Calculated properties

Crystal; Symmetry; Case; Theory; Remark; net magnetic moment of the simulation cell (spin only) [μ_B]; Highest spin moment of any atom [μ_B]
MgNiTi2O6; R3, #146; V_{Mg} (q = 0), 40-atom simulation cell; DFT (PBEsol); -; 6.001; 1.374
B2PN; P-4m2, #115; O_{N}, 1 of 8 replaced; PBE+D3(BJ); doubtful; 0.113; 0.029
TiSiO4; Cmmm, #65; F_{O} (next to 1 Si and 2 Ti), x_F = 25%; DFT (PBE); doubtful; 0.400; 0.279
Ba3SrSi8; R32, #155; V_{Si} (q = 0) (site 1 of 2), 24-atom simulation cell; DFT (PBEsol); -; 0.093; 0.005